Calculated properties

rev-vdW-DF2 gives Sb_As (q = 0) (site 2 of 6) in Al1 As3 Ga3 Sb1 (R3m) (48-atom cell, from the pure elements) (remark: doubtful: it includes the strain energy of another functional's geometry) a ΔEf of 0.61 eV. rev-vdW-DF2 predicts that S_Se (q = 0) (site 3 of 4) in Pt1 S2 Se4 Sn2 (P3m1) (63-atom cell, from the pure elements) (remark: doubtful: it includes the strain energy of another functional's geometry) has a ΔEf of -0.19 eV. PBEsol gives V_Ga (q = 0) in Ga1 Si1 Sr1 (I41md) (30-atom cell, from the pure elements) a ΔEf of 1.18 eV. HSE06 gives P_i (q = 0) in Nb2 P3 Ta1 (Cm) (48-atom cell, from the pure elements) (remark: doubtful: it includes the strain energy of another functional's geometry) a ΔEf of 3.35 eV. PET-OMAD-S (machine-learned potential) gives V_Se (q = 0) (next to 3 Cd and 1 Zn) in Cd3 S1 Se3 Zn1 (Amm2) (32-atom cell, from the pure elements) a ΔEf of 2.53 eV. HSE06+D3(BJ) predicts that V_Al (q = 0) (next to 1 Ga and 3 Te) in Al1 Ga3 Se3 Te1 (P3m1) (64-atom cell, from the pure elements) (remark: doubtful: it includes the strain energy of another functional's geometry) has a ΔEf of 2.60 eV. r2SCAN+D3(BJ)+SOC gives a neutral Sn vacancy (site 2 of 2) in β-LiSn (I41/amd) (24-atom cell, Li-rich) (remark: doubtful: it includes the strain energy of another functional's geometry) a ΔEf of 0.17 eV. r2SCAN+D4 gives C_i (q = 0) in Bi2 Sr1 Zn1 (I4/mmm) (32-atom cell, from the pure elements) a ΔEf of 4.45 eV. MACE-MPA-0 (machine-learned potential) gives V_Sr (q = 0) in Ca6 Ir1 Pd1 Sr2 (Fm-3m) (30-atom cell, from the pure elements) a ΔEf of 0.59 eV. HSE06 predicts that Cu_In (q = 0) (site 3 of 3) in Cu1 In5 Pd6 (C2/m) (24-atom cell, from the pure elements) (remark: doubtful: it includes the strain energy of another functional's geometry) has a ΔEf of 0.59 eV. r2SCAN+D3(BJ) predicts that V_Sc (q = 0) (site 2 of 3) in As4 Sc5 Se1 (Immm) (30-atom cell, from the pure elements) has a ΔEf of 4.74 eV. LDA gives a neutral Ag interstitial in LiCa2AgCl6 (R3) (30-atom cell, from the pure elements) (remark: doubtful: it includes the strain energy of another functional's geometry) a ΔEf of 2.54 eV. PBEsol predicts that Ni_Cu (q = 0) (site 3 of 3) in Co1 Cu4 Ni3 (Cmm2) (32-atom cell, from the pure elements) has a ΔEf of -0.10 eV. AM05 predicts that a neutral Ta vacancy (site 1 of 2) in HfTa2TiO8 (Cm) (36-atom cell, from the pure elements) (remark: doubtful: it includes the strain energy of another functional's geometry) has a ΔEf of 0.93 eV. HSE06 gives Au_Nb (q = 0) in Au1 Nb1 Zr2 (P4/mmm) (32-atom cell, from the pure elements) (remark: doubtful: it includes the strain energy of another functional's geometry) a ΔEf of -0.70 eV. PBEsol gives a neutral Ta-on-Li antisite in LiTaIrAl (F-43m) (32-atom cell, from the pure elements) a ΔEf of 2.22 eV. HSE06 predicts that V_Sb (q = 0) (site 1 of 7) in Al1 In6 Sb7 (P1) (28-atom cell, from the pure elements) (remark: doubtful: it includes the strain energy of another functional's geometry) has a ΔEf of 2.88 eV. r2SCAN+SOC predicts that a neutral Cl vacancy (site 2 of 2) in TcCl3 (C2/m) (32-atom cell, Cl-rich) (remark: doubtful: it includes the strain energy of another functional's geometry) has a ΔEf of 2.81 eV. HSE06 gives V_Au (q = 0) (next to 8 Au and 4 Cu) in Ag2 Au5 Cu1 (C2/m) (32-atom cell, from the pure elements) (remark: doubtful: it includes the strain energy of another functional's geometry) a ΔEf of 0.67 eV. PBEsol gives V_Te (q = 0) (next to 1 Cd and 3 Zn) in Cd4 S5 Te3 Zn4 (P3m1) (48-atom cell, from the pure elements) a ΔEf of 2.70 eV. TM gives V_K (q = 0) (site 2 of 2) in K3 O9 Pb1 Ta2 (P-3m1) (30-atom cell, from the pure elements) (remark: doubtful: it includes the strain energy of another functional's geometry) a ΔEf of 5.05 eV. PBEsol gives a neutral Cd-on-Mn antisite (6-fold site) in Mn7CdO12 (Im-3) (40-atom cell, from the pure elements) a ΔEf of 2.07 eV. HSE06+D3(BJ) gives V_Se (q = 0) (site 6 of 8) in Hf2 Se8 Ti1 Zr1 (P1) (24-atom cell, from the pure elements) (remark: doubtful: it includes the strain energy of another functional's geometry) a ΔEf of 3.42 eV. HSE06 predicts that Pd_Pt (q = 0) (7-fold site) in Ca2 Pd1 Pt8 Sr1 (C2/m) (36-atom cell, from the pure elements) (remark: doubtful: it includes the strain energy of another functional's geometry) has a ΔEf of 0.29 eV. PBEsol gives a neutral O interstitial in W2S3Se (Imm2) (24-atom cell, from the pure elements) (remark: doubtful: it includes the strain energy of another functional's geometry) a ΔEf of -0.03 eV. HSE06 gives Te_Se (q = 0) in ordered CaTe0.75Se0.25 (Pm-3m) (32-atom cell, from the pure elements) a ΔEf of 0.40 eV. r2SCAN predicts that Te_Y (q = 0) in Te2 Y1 (P4/nmm) (24-atom cell, Y-rich) (remark: doubtful: the cell's symmetry or starting geometry may have kept it from a lower structure) has a ΔEf of 7.42 eV. PBEsol predicts that V_Rh (q = 0) (11-fold site) in Ca1 Ge3 Rh6 Sb1 (P-6m2) (33-atom cell, from the pure elements) has a ΔEf of 1.61 eV. BLYP gives V_O (q = 0) (site 7 of 8) in O2 Si1 (P1) (24-atom cell, Si-rich) (remark: doubtful: it includes the strain energy of another functional's geometry) a ΔEf of 0.89 eV. r2SCAN gives Ru_Ta (q = 0) in Ni4 Ru1 Ta1 (F-43m) (24-atom cell, from the pure elements) a ΔEf of 1.87 eV. HSE06 predicts that a neutral Sb-on-Ni antisite (site 4 of 4) in Ni9Si2Sb (P4/mmm) (48-atom cell, from the pure elements) (remark: doubtful: it includes the strain energy of another functional's geometry) has a ΔEf of 2.27 eV. r2SCAN gives a neutral Ti vacancy (next to 8 Ir, 2 Nb and 2 Ti) in Ti5NbIr6 (Immm) (24-atom cell, from the pure elements) a ΔEf of 3.26 eV.